amorphous InGaZnO₄ with a low mass density of 5.53 g cm⁻³, O atom (neighbours Ga at 1.87 Å (which has 4 O), Zn at 1.95 Å (3 O), Zn at 2.05 Å (4 O), In at 2.38 Å (6 O); 3.64 Å from the defect) at an O vacancy holding one H (charge -1; as H on metal; the missing O was bonded to 1 Ga and 2 Zn; nearest metals Ga at 1.8 Å, Zn at 2.1 Å, Zn at 2.6 Å, In at 2.9 Å and Ga at 3.1 Å) by LAK on r2SCAN geometries (remark: such values missed their lab check; a learned potential made the glass; the structure isn't a minimum in HSE06; it may ionize in a larger cell; metals trap two of the electrons, and in HSE06 such forms are almost never as stable as charge +1; includes a lasting rearrangement of the glass; the sign means little, as η is near 1) -> quadrupole coupling C_Q of ¹⁷O -1.63 MHz, field-gradient asymmetry η 0.83
isolated Sc⁰–I⁰ atom pair, lowest electronic state found, unrestricted calculation by scalar-relativistic r2SCAN -> net number of unpaired spins (0.25 Å apart) 2, net number of unpaired spins (0.4 Å apart) 2, net number of unpaired spins (0.5 Å apart) 0.00, net number of unpaired spins (0.6 Å apart) 0.00, net number of unpaired spins (0.7 Å apart) 0.00, net number of unpaired spins (0.8 Å apart) 0.00
a-HfO₂ with a surface OH coverage of 6.7 per nm², reaction O-H* + Ru(chd)(CO)3 → O-Ru(CO)3(chd·H)* (Ru(chd)(CO)3 = tricarbonyl(1,3-cyclohexadiene)ruthenium), simulation cell cross-section 1.19 nm² by HSE06-D3(BJ)//r2SCAN+rVV10 (remark: r2SCAN+rVV10 missed its lab check on barriers; a lower path may exist; one patch of a glass that a learned potential made) -> activation barrier (from the adsorbed state) 2.43 eV, transition-state energy (relative to the separated reactants) 1.17 eV
isolated Hf adatom on Ni(111) by RPBE (remark: the same calculation in r2SCAN+rVV10 missed its lab check on metal adatoms) -> adsorption energy from the free atom (negative if bound) -5.911 eV
gaseous CrCp, name: (cyclopentadienyl)chromium by ωB97M-V//ωB97X-D3(BJ) (remark: not checked against measurements) -> vertical electron affinity 0.72 eV, adiabatic electron affinity 0.79 eV, anion vertical detachment energy 0.91 eV
amorphous In-Ga-Zn-O (In:Ga:Zn = 4:1:1), O atom (bonded to 3 In; 3.46 Å from the defect) at an O vacancy holding two H (charge 0; as two H on metals; the missing O was bonded to 4 In; nearest metals In at 2.2 Å, In at 2.2 Å, In at 2.2 Å, In at 2.3 Å and In at 3.7 Å) by DFT (r2SCAN) (remark: such values missed their lab check; a learned potential made the glass; includes a lasting rearrangement of the glass) -> quadrupole coupling C_Q of ¹⁷O 4.73 MHz, field-gradient asymmetry η 0.26
Si0.5Ge0.5(100)-(2×1), with one H on each dimer atom, etch step (*Si)GeF3 + HF(g) → *SiH + GeF4(g) (HF breaking the last Ge-Si back bond; once the site has reacted with 2 HF), at a site where one Ge atom starts bonded to F at 1.72, F at 1.74, F at 1.74, Si at 2.39 Å, 1.22 nm² cell by transition-state theory on ωB97M-V//r2SCAN+rVV10 (remark: r2SCAN+rVV10 missed its lab check on barriers; a lower path may exist; one random arrangement of the alloy) -> log10 of the rate of crossing the barrier in s⁻¹ (from the gas at 1 Torr, per free site, 25 °C) -28.7, log10 of the rate of crossing the barrier in s⁻¹ (from the gas at 1 Torr, per free site, 250 °C) -15.3, log10 of the rate of crossing the barrier in s⁻¹ (from the gas at 1 Torr, per free site, 600 °C) -8.0, log10 of the rate constant of crossing the barrier in s⁻¹ (from the adsorbed state, 25 °C) -24.8, log10 of the rate constant of crossing the barrier in s⁻¹ (from the adsorbed state, 250 °C) -9.0, log10 of the rate constant of crossing the barrier in s⁻¹ (from the adsorbed state, 600 °C) -0.6
the reaction Al(N(CH3)2)(C2H5)2* → Al(C2H5)2* + N(CH3)2* on Al-terminated Al3Ti(110) by RPBE//rev-vdW-DF2 (remark: this method puts whole depositions too far uphill) -> reaction energy (each species adsorbed separately) -0.15 eV
gas-phase reaction Sb(OtBu)3 + NH3 → Sb(NH2)(OtBu)2 + tBuOH by PBE0-D3(BJ) (remark: not checked against measurements) -> reaction enthalpy at 298 K 33.4 kJ/mol, reaction entropy at 298 K and 1 bar 41 J/(mol K)
otherwise bare InP(110) slab with adsorbed GaMe3, not dissociated, surface concentration 0.68E14 cm-2 by r2SCAN+rVV10 (remark: this method missed its lab check; at best metastable, as a reacted form is lower in r2SCAN+rVV10) -> adsorption energy (negative if bound) -1.24 eV
gaseous MoHF2, name: difluorohydridomolybdenum by PBE0-D3(BJ)//ωB97X-D3(BJ) (remark: not checked against measurements) -> vertical ionization energy 9.42 eV, adiabatic ionization energy 9.04 eV, vertical electron affinity 0.72 eV, adiabatic electron affinity 1.33 eV, anion vertical detachment energy 2.12 eV
m-ZrO₂, Fe replacing Zr, minimum-energy configuration at every charge state by DD-r2SCAN (remark: the supercell may bias an open shell's anisotropy; not checked against measurements) -> lowest principal value of the elastic dipole (positive if it expands the crystal) (charge -1, Fermi level at the valence band top) -8.0 eV, middle principal value of the elastic dipole (positive if it expands the crystal) (charge -1, Fermi level at the valence band top) -2.5 eV, highest principal value of the elastic dipole (positive if it expands the crystal) (charge -1, Fermi level at the valence band top) 0.0 eV
L12 NbRu3 (Pm-3m), (111) top surface, current in that plane and perpendicular to [10-1], single crystal with fully diffuse surfaces by r2SCAN + a Boltzmann size-effect model (remark: not checked against measurements; its bulk resistivity comes from a calculation that missed its lab check) -> square-wire resistivity at 295 K (5 nm wide) 23.0 μΩ cm, square-wire resistivity at 295 K (10 nm wide) 17.9 μΩ cm, square-wire resistivity at 295 K (20 nm wide) 15.3 μΩ cm
polar Pca2₁ HfO₂ containing La on 6.25% of cation sites together with compensating O-site vacancies on 1.56% of O sites, single-domain (111) epitaxial film at +2% in-plane biaxial strain, single Hf₃₀La₂O₆₃ SQS, 1 ∥ long axis, 3 ∥ polarization defined relative to the fluorite phase by r2SCAN+rVV10 (remark: not checked against measurements) -> elastic constant C11 275 GPa, elastic constant C22 355 GPa, elastic constant C33 360 GPa, elastic constant C23 110 GPa, elastic constant C13 74 GPa, elastic constant C12 96 GPa
[Cu(H₂O)₆]²⁺ + C₂H₃N = [Cu(C₂H₃N)(H₂O)₄]²⁺ + 2 H₂O (aqueous), ligand, in any protonation state: acetonitrile by PBE0-D3(BJ)/SMD//B3LYP-D4 with 12 explicit outer waters (remark: the same calculation in ωB97M-V/SMD missed its lab check; the method's mean absolute error on like measurements is 2.2 log units) -> log10 of the binding constant at 25 °C 3.6
AlN, W replacing Al, q = +3, defect density 1×10²⁰ cm⁻³, without phonon-carrier scattering, orientational average by r2SCAN + T-matrix and Boltzmann transport (remark: this method missed its lab check on dopants that give free carriers; the defect's scattering is probably a little low) -> lattice thermal conductivity at 300 K (with only the defect's force-constant change) 206 W/(m K)
isolated Ne⁰–Tl⁰ atom pair, lowest potential curve found, separated-atom asymptote set to zero by scalar-relativistic PBE0 (remark: not checked against measurements; lacks spin-orbit coupling, which matters here) -> interaction energy (1.5 Å apart) 12.45 eV, interaction energy (1.6 Å apart) 8.298 eV, interaction energy (1.8 Å apart) 3.782 eV, interaction energy (2 Å apart) 1.765 eV, interaction energy (2.2 Å apart) 0.831 eV, interaction energy (2.4 Å apart) 0.387 eV
the gas-phase dissociation ZnEt(NiPr2)⁺ → ZnEt⁺ + NiPr2 by ωB97M-V//ωB97X-D3(BJ) (remark: not checked against measurements) -> dissociation energy at 0 K 3.04 eV
reaction Ru(tmm)(CO)3(g) + 11 O3(g) → Ru(s) + 7 CO2(g) + 3 H2(g) + 11 O2(g), tmm: trimethylenemethane by ωB97M(2) with measured sublimation enthalpies (remark: the same calculation in ωB97M-V missed its lab check) -> reaction enthalpy at 298 K -44.11 eV
the reaction Mo(N(CH3)2)4(NH)* → Mo(N(CH3)2)3(NH)* + N(CH3)2* on Mo/N-terminated β-Mo2N(001) by optB88-vdW//rev-vdW-DF2 (remark: this method puts whole depositions too far uphill) -> reaction energy (each species adsorbed separately) -1.00 eV
a-Ga-Zn-O (cation ratio Ga:Zn = 2:1), Zn atom (bonded to 4 O at 1.90 to 2.04 Å), pristine structure from quench run 2 by HSE06 on r2SCAN geometries (remark: such values missed their lab check; a learned potential made the glass; the sign means little, as η is near 1) -> quadrupole coupling C_Q of ⁶⁷Zn 16.6 MHz
a-TiO₂ with a surface OH coverage of 4.1 per nm², reaction BuSH → SBu* + H* (by S-H scission; BuSH = butanethiol), surface cell area 1.46 nm², p = 10 Pa by transition-state theory on rev-vdW-DF2//r2SCAN+rVV10 (remark: this method missed its lab check on sticking probabilities; one patch of a glass that a learned potential made; with estimated vibrations) -> log10 of the rate constant of the reaction from the adsorbed state in s⁻¹ (250 °C) 9.0
isolated Y⁰–W⁰ atom pair, lowest electronic state found, unrestricted calculation by scalar-relativistic PBE0 (remark: unlike r2SCAN's) -> net number of unpaired spins (1.8 Å apart) 3
a 2-atom Ru cluster on Mo(110), lowest form found, unreacted with the surface by r2SCAN+rVV10 (remark: this method missed its lab check) -> binding energy per atom against isolated adatoms (positive if bound) -0.01 eV, energy to detach one atom as an isolated adatom -0.03 eV, energy per atom relative to the bulk metal 0.48 eV, binding energy per atom against free atoms (positive if bound) 6.19 eV